LaBiO2 (P-3) by r2SCAN+rVV10 -> total magnetic moment per atom 0.00 Bohr magnetons per atom
MgCr3Se4 (magnesium chromium selenide) (Pm-3m) by DFT-r2SCAN (remark: the magnetic order is undecided) -> total magnetic moment per atom 0.50 Bohr magnetons per atom
intermetallic NbMn (Pm-3m) by DFT-r2SCAN -> total magnetic moment per atom 0.00 Bohr magnetons per atom
SrIn2ZrN4 (strontium indium zirconium nitride) (R3m) by DFT-r2SCAN -> total magnetic moment per atom 0.00 Bohr magnetons per atom
RuNbO5 (ruthenium niobium oxide) (P2_1/c) by r2SCAN+rVV10 -> total magnetic moment per atom 0.00 Bohr magnetons per atom
Hf4S5 (hafnium sulfide) (Cm) by r2SCAN+rVV10 -> total magnetic moment per atom 0.00 Bohr magnetons per atom
PtAlCrSe4 (platinum aluminum chromium selenide) (P2_1/m) by r2SCAN+rVV10 (remark: the magnetic order is undecided) -> total magnetic moment per atom 0.43 Bohr magnetons per atom
Sn6Ge (tin germanide) (P-1) by DFT-r2SCAN -> total magnetic moment per atom 0.00 Bohr magnetons per atom
MgAlGeN3 (P6_1) by DFT-r2SCAN -> total magnetic moment per atom 0.00 Bohr magnetons per atom
Cu3RuO5 (copper ruthenium oxide) (P2/m) by DFT-r2SCAN -> total magnetic moment per atom 0.00 Bohr magnetons per atom
intermetallic MgCo2Ga (Fm-3m) by DFT-r2SCAN -> total magnetic moment per atom 0.00 Bohr magnetons per atom
BaCoGaN2 (I4/mmm) by DFT-r2SCAN -> total magnetic moment per atom 0.00 Bohr magnetons per atom
NiTiTe4 (P2/m) by r2SCAN+rVV10 -> total magnetic moment per atom 0.00 Bohr magnetons per atom
Nb6Mn6ZnGaSi4 (Pmm2) by DFT-r2SCAN -> total magnetic moment per atom 0.95 Bohr magnetons per atom
AlMoPO7 (P2_1/c) by r2SCAN+rVV10 -> total magnetic moment per atom 0.00 Bohr magnetons per atom
Co3Fe8O14(OH)2 (Cm) by r2SCAN+U (remark: the magnetic order is undecided) -> total magnetic moment per atom 0.72 Bohr magnetons per atom
Ir2S3 (iridium sulfide) (Pbcn) by r2SCAN+rVV10 -> total magnetic moment per atom 0.00 Bohr magnetons per atom
CuCoInO4 (R3m) by r2SCAN+U -> total magnetic moment per atom 0.04 Bohr magnetons per atom
IrV2O7 (iridium vanadium oxide) (P2_1/m) by r2SCAN+rVV10 (remark: the magnetic order is undecided) -> total magnetic moment per atom 0.00 Bohr magnetons per atom
Ru2WO6 (ruthenium tungsten oxide) (C2/m) by DFT-r2SCAN -> total magnetic moment per atom 0.00 Bohr magnetons per atom
WO2 (Pnma) by DFT-r2SCAN -> total magnetic moment per atom 0.00 Bohr magnetons per atom
Cr4OF14 (C2/m) by r2SCAN+U+rVV10 -> total magnetic moment per atom 0.00 Bohr magnetons per atom
BaFe2O4 (barium iron oxide) (P6_3) by DFT-r2SCAN -> total magnetic moment per atom 0.00 Bohr magnetons per atom
CuGeO3 (Pnma) by r2SCAN+U+rVV10 -> total magnetic moment per atom 0.00 Bohr magnetons per atom